Simulation summary

When KAuTe (P63/mmc) is calculated with rev-vdW-DF2, the volumetric mass density is 6.50 g/cm3, the formation energy with respect to competing phases is -57 meV atom⁻¹ and the DOS at the Fermi level is 0.03 per eV per atom.
We ran DFT (r2SCAN) on CoFeF7 (P-1) and found that its V/N is 12.3 Å³/atom.
When Li2CuN (Pbcm) is calculated with DD-r2SCANH with spin-orbit coupling, the calculated band gap is 1.16 eV.
We ran DFT-PBE on YAu2 (Imma) (no spin) and found that its volumetric mass density is 12.14 g/cm3, its E_coh is 4.21 eV/atom and its DOS at the Fermi level is 0.57 per eV per atom.
When BaCaTc2O6 (Pmn2_1) is calculated with DFT (r2SCAN), the V/N is 12.5 Å³/atom.
We ran r2SCAN+rVV10 on Cs2BaF4 (Pnma) and found that its heat of formation is -3.28 eV/atom.
When Be4P2O5F8 (C2) is calculated with DFT-PBE, the V/N is 20.5 Å³/atom.
We ran DFT (r2SCAN) on Y2CdGe2 (P4/mbm) and found that its total magnetic moment per atom is 0.00 Bohr magnetons per atom.
When Na2Mg2Si2O7 (C2) is calculated with DFT (r2SCAN), the V/N is 12.9 Å³/atom.
We ran r2SCAN+rVV10 on BC8N (Pc) and found that its V/N is 8.8 Å³/atom.
When KNi2Se2 (I4/mmm) is calculated with r2SCAN+rVV10, the heat of formation is -0.63 eV/atom.
We ran DFT (r2SCAN) on NaPtGe (P2_13) and found that its heat of formation is -0.40 eV/atom.